First-principles data

* wurtzite AlN [P63mc], Cl on N's site, charge -1, spin 1/2, about Cs symmetry: DD-PBE0 on HSE06 geometries net unpaired spin on all aluminum atoms combined 0.67 electrons, net unpaired spin on all chlorine atoms combined 0.07 electrons, net unpaired spin on all nitrogen atoms combined 0.26 electrons
* aqueous half-reaction [MoF4(H2O)2] + e⁻ ⇌ [MoF4(H2O)2]⁻: r2SCAN-D4/SMD//B3LYP-D4 with 12 explicit outer waters (remark: the method's mean absolute error on like measurements is 0.30 V) standard reduction potential vs. SHE -0.30 V
* H2O + GeH(OH)2(GeH3) → H2 + Ge(OH)3(GeH3) (in water), 1 M undissociated species in pure water, implicit solvent only: DLPNO-CCSD(T)/CBS//B3LYP-D4 plus ωB97M-V/SMD solvation (remark: checked against only a few measurements) reaction Gibbs energy ΔrG at 25 °C -24.6 kJ/mol
* the Σ51 (551)[1-10] symmetric tilt grain boundary in CsCl-type IrAl: DFT-PBEsol (remark: not checked against measurements) GBE (grain boundary energy) 1.310 J/m2
* cross-layer P_SV_S complex in suspended monolayer 2H-MoS2: hybrid DFT (HSE06) (remark: not checked against measurements) formation energy when neutral (from black P and α-S) 4.75 eV
* Hf_Mo in MoSi2(10-11) (hexagonal, Si termination, site depth 2.4 Å): BEEF-vdW on rescaled rev-vdW-DF2 geometries (remark: the same calculation in rev-vdW-DF2 missed its lab check on pure metals) substitutional formation energy E_form (Hf supplied by solid hafnium, Mo removed to solid molybdenum) 0.50 eV, segregation energy relative to the equivalent site 4.6 Å below the surface (negative if this site is favored) 0.19 eV
* BH2OCH(CH2N(CH3)2)(CH3) on a (111)-oriented Ni surface: optB88-vdW//rev-vdW-DF2 (remark: the same calculation in rev-vdW-DF2 missed its lab check) adsorption energy, with more negative values meaning stronger binding -1.72 eV, ΔE_form against gas-phase BH3, H2O, CH4, NH3 and H2 0.87 eV
* O⁺ fragment ion production via e⁻ + ReO3F → ReO2F + O⁺ + 2e⁻ in the gas phase: B2GP-PLYP-D3(BJ)//ωB97X-D3(BJ) (remark: not checked against measurements) thermochemical onset at 0 K 19.77 eV
* HfO2:Ba (Pca2₁, 3.12% cation-site substitution, 1.56% of O sites vacant for charge balance), (001) film, 0% biaxial strain, one Hf31BaO63 SQS, lowest-barrier unconstrained switching path found, 32 f.u.: r2SCAN+rVV10 (remark: not checked against measurements) barrier height for polarization switching 36.6 meV per formula unit
* the reaction Ti(NH)F3* → TiNF3* + H* on N/Ti-terminated TiN(100): r2SCAN+rVV10//rev-vdW-DF2 (remark: this method puts whole depositions too far uphill) ΔEr (each adsorbed species calculated separately) 0.77 eV
* N vacancy near the interface of Si3N4 on the polar faces of GaN, 1.5 Å into the amorphous Si3N4 from interface 1, the Ga face, (0001), of GaN against Si3N4, total charge +2, reaction: H in the N vacancy → the vacancy + H on a nearby anion: r2SCAN + harmonic transition-state theory (remark: one path at one site in one model; only H's modes are counted; no tunnelling; not checked against measurements) H/D KIE for the forward step at 125 °C 2.4, H/D KIE for the forward step at 400 °C 1.8, kH/kD for the reverse reaction at 125 °C 5.2, kH/kD for the reverse reaction at 400 °C 2.7
* layered hexagonal (held flat) AlN with Zn on 16.7% of the cation sites and Hf on 16.7% of the cation sites, stress-free, one quasi-random Al32Zn8Hf8N48 cell: r2SCAN+rVV10 effective coordination number of N 4.4, d_mean(N), bond length 1.991 Å
* single Cu adatom on the Rh(110) surface: transition-state theory on PBEsol (remark: the same calculation in r2SCAN+rVV10 missed its lab check on barriers; the prefactor is assumed, and may be tenfold off) surface exchange rate per path for the adatom at 25 °C 1.5e-06 s⁻¹, surface exchange rate per path for the adatom at 100 °C 0.0068 s⁻¹, surface exchange rate per path for the adatom at 250 °C 100 s⁻¹, surface exchange rate per path for the adatom at 400 °C 21000 s⁻¹
* the aqueous conversion of [La(HO2)(H2O)7]²⁺ (distorted capped square antiprismatic, singlet, ligand bound by 1 O and 1 OH, protonated at coordinated O) to [La(HO2)(H2O)6]²⁺ (dodecahedral, singlet, ligand bound by 1 O and 1 OH, protonated at coordinated O), balanced by liquid water; ligand, in any protonation state: peroxide: ωB97M-V/SMD//B3LYP-D4 with no outer waters (remark: not checked against measurements) ΔG°(25 °C) 0.8 kJ/mol
* tetragonal (P42/nmc) ZrO2 with Sn on 6.25% of the cation sites and uncompensated vacancies on 3.12% of the O sites, stress-free, one quasi-random Zr30Sn2O62 cell: DFT-PBEsol (remark: not checked against measurements) ⟨ε∞⟩ 5.76
* one O dopant at a first-layer Nb lattice site of the Nb(110) slab, optimized geometry has O off its nominal site: rev-vdW-DF2 (remark: this method missed its lab check on pure metals; metastable, as the impurity lies lower away from the site) formation energy of substitutional O on the Nb site relative to H2O(g) − H2(g) and Nb(s) -1.07 eV, segregation energy relative to the equivalent site 4.6 Å below the surface (negative if this site is favored) -1.33 eV